First-principles data

| Formula | Symmetry | Method | Result |
|---|---|---|---|
| IrWO6 | P21/c | hybrid DFT (HSE06) | largest sphere-integrated Ir moment magnitude 0.98 μ_B; largest sphere-integrated O moment magnitude 0.17 μ_B |
| InTi4Se8 | F-43m | DFT (r2SCAN) | In 5s orbital occupancy per atom 1.0; indium 5s band centre (filled states only, valence band top at zero) -6.93 eV; In 5p orbital occupancy per atom 1.5; Ti 3d orbital occupancy per atom 2.7; titanium 3d band centre (filled states only, valence band top at zero) -2.51 eV; Se 4p orbital occupancy per atom 4.6 |
| SrAu2Ga5 | C2/m, no. 12 | DFT (r2SCAN) | average partial charge on strontium by Bader partitioning 1.43 e; average partial charge on gold by Bader partitioning -1.11 e; average partial charge on gallium by Bader partitioning 0.16 e |
| Ru3PtAl4 | R-3m, no. 166 | DFT (r2SCAN) | average interband ε₂ between 800 and 2500 nm 16 |